DFT results

r2SCAN meta-GGA run on ordered Ta0.5Nb0.5As0.5P0.5 (space group No. 9) finished: theoretical ε(lowest unoccupied) − ε(highest occupied) = 0.000 eV
HSE06+D3(BJ) run on BiSb23Te24 (space group P3m1) (remark: doubtful: the k-points may have missed a band edge, or a crossing of bands) finished: theoretical ε(lowest unoccupied) − ε(highest occupied) = 0.053 eV
HSE06 hybrid DFT run on α-Sr2CuB2O6 finished: theoretical ε(lowest unoccupied) − ε(highest occupied) = 3.767 eV, largest single-site spin moment (m_max) = 0.732 μ_B
r2SCAN meta-GGA run on γ-WO3, tin-for-tungsten substitution (Sn_W) (site 1 of 2), 1 out of 8 finished: theoretical ε(lowest unoccupied) − ε(highest occupied) = 0.000 eV
GGA-PBEsol run on ordered Mg2Si0.25Ge0.75 (space group No. 221) finished: theoretical ε(lowest unoccupied) − ε(highest occupied) = 0.000 eV
GGA-PBEsol run on Th3Sb4 (space group I-43d), neutral Sb vacancy, 28-atom cell finished: theoretical ε(lowest unoccupied) − ε(highest occupied) = 0.000 eV
HSE06 hybrid DFT run on tetragonal Cu2CdGeSe4, arsenic-for-germanium substitution (As_Ge), 1 out of 5 finished: theoretical ε(lowest unoccupied) − ε(highest occupied) = 0.227 eV, cell spin magnetic moment = 0.999 μ_B, largest single-site spin moment (m_max) = 0.119 μ_B
evGW0@r²SCAN run on two-layer pseudowollastonite (CaSiO3), bismuth-for-silicon substitution (Bi_Si) (site 1 of 2), 1 out of 6 finished: theoretical ε(lowest unoccupied) − ε(highest occupied) = 3.676 eV